Simulation summary

At the r2SCAN meta-GGA level, an O atom (bonded to 2 In, 1 Ga and 1 Zn; 3.45 Å from the defect) at interstitial H (charge -1; as H on metal; nearest metals Zn at 1.6 Å, Zn at 1.8 Å, Ga at 2.8 Å, Ga at 3.0 Å and In at 3.1 Å) in amorphous InGaZnO4 (cooled at 3 K/ps) (remark: such values missed their lab check; a learned potential made the glass; usually not the lowest form at this charge) shows a ¹⁷O quadrupolar coupling constant C_Q of 2.30 MHz and an asymmetry η_Q of the quadrupole coupling tensor of 0.66.